Calculated properties

We ran HSE on BeLu2O4 (space group I4/mmm) and found that its theoretical E_g (direct) is 3.56 eV.

We ran r²SCAN on V2O3 (space group Ia-3) (remark: the magnetic order is undecided) and found that its magnetic moment per atom is 0.80 Bohr magnetons per atom.

When YCoMnO5 (space group P-1) is calculated with r2SCAN+U, the maximum local magnetic moment is 2.95 Bohr magnetons and the magnetization is 0.88 T.

When Mg3GeO5 (space group P4/nmm) is calculated with r²SCAN, the magnetic moment per atom is 0.00 Bohr magnetons per atom.

When NiMo2O7 (space group Pa-3) is calculated with r2SCAN+U+rVV10, the cell volume per atom is 16.6 Å^3/atom.

We ran r²SCAN on Al4HfGeSb (space group Pmm2) and found that its cell volume per atom is 21.4 Å^3/atom.

When SnInZnSb3 (space group P3m1) is calculated with r²SCAN, the rigidity modulus is 22 GPa and the Young modulus is 56 GPa.

When BiPbTe3 (space group R-3) is calculated with r2SCAN+rVV10, the magnetic moment per atom is 0.00 Bohr magnetons per atom.